Simulation summary

| formula | symmetry | case | theory | remark | enthalpy of formation [eV atom⁻¹] | measured |
|---|---|---|---|---|---|---|
| 4H-ZnS | P63mc | started as P63mc (form 2) | PBE | doubtful: the k-mesh, or the interpolation on it, may be too coarse | -0.83 | ZnS (zinc blende, F-43m): formation enthalpy -203 kJ/mol (298 K) |